Computed values

(2×2) phase of fcc-site O on Ir(111) at 1/4 ML coverage, surface Ir atom (bonded to 9 Ir, and to 2 C of the adsorbate; 1.0 Å below the adsorbate-free surface's top heavy atom) beside intact adsorbed pyrrole, surface concentration Γ = 0.98 nm⁻² / r2SCAN+rVV10 (remark: a bond of the surface opens) / Ir-Ir bond length (min) 2.69 angstrom / Ir-Ir bond length (max) 2.88 angstrom / shortest Ir–C_ads bond distance 2.16 angstrom / d_max(Ir–C_ads) 2.23 angstrom